Calculations on P on Al's site in ScAl7N8 (Cm) (an ordered alloy, on the 2a site with 4 N neighbours at a mean 1.91 Å) with r2SCAN yield a nearest-neighbour P–N distance, charge state 0 of 1.73 angstrom, a P off-site displacement, q = 0 of 0.19 angstrom, a nearest-neighbour P–N distance, charge state -1 of 1.70 angstrom, a P off-site displacement, q = -1 of 0.60 angstrom, a nearest-neighbour P–N distance, charge state -2 of 1.75 angstrom and a P off-site displacement, q = -2 of 0.77 angstrom. With HSE06, we obtain for P_Ga in wurtzite GaN (P63mc) a nearest-neighbour P–N distance, charge state +2 of 1.70 angstrom and a P off-site displacement, q = +2 of 0.01 angstrom. Calculations on P_C in Si2CN4 (Aea2) with DD-RSH-CAM (remark: this charge state isn't settled) yield a nearest-neighbour P–N distance, charge state -3 of 1.56 angstrom and a P off-site displacement, q = -3 of 1.18 angstrom. With r2SCAN+rVV10, we obtain for interstitial P in h-BN (P63/mmc) a nearest-neighbour P–N distance, charge state +3 of 1.82 angstrom, a nearest-neighbour P–N distance, charge state +2 of 1.87 angstrom, a nearest-neighbour P–N distance, charge state +1 of 1.89 angstrom, a nearest-neighbour P–N distance, charge state 0 of 1.90 angstrom, a nearest-neighbour P–N distance, charge state -1 of 1.89 angstrom and a nearest-neighbour P–B distance, charge state -2 of 1.96 angstrom.